Computed values

compound; space group; theory; E_g (HSE06 starting point for G₀W₀) [eV]
Ti8O13; R-3; DFT (HSE06); 1.84
Rb2NiO2; I4/mmm; DFT (HSE06); 4.13
MoFeMn2O6; P1; DFT (HSE06); 1.22
VCaO2; R-3m; DFT (HSE06); 3.37
GeV2O6; P-1; DFT (HSE06); 1.94
nickel metasilicate (NiSiO3); C2/c; DFT (HSE06); 4.88
MnNiF6; R-3; DFT (HSE06); 3.69